Calculations on Cs2H2Pd [I4/mmm] with r2SCAN yield an isotropic shear modulus μ (Hill approximation) of 4.82 GPa, a Young's modulus (Voigt–Reuss–Hill average) of 12.97 GPa, an elastic constant C11 of 25.23 GPa, an elastic constant C12 of 12.01 GPa, an elastic constant C13 of 5.04 GPa and an elastic constant C33 of 31.27 GPa.